{"compound": "reaction Al(CH3CH(CH2)CH3)(dmap)* → Al(dmap)* + CH3CH(CH2)CH3* on Al-terminated NiAl(100)", "system": "dmap: 1-dimethylamino-2-propoxide", "method": "rev-vdW-DF2", "remark": "the saddle has no imaginary mode on a rigid slab", "Al-C separation at the saddle point for the dissociating bond [Å]": 2.14, "Bader charge on the adsorbate in the transition state (net) [e]": -0.77, "zero-point energy contribution to the forward activation barrier [eV]": -0.04}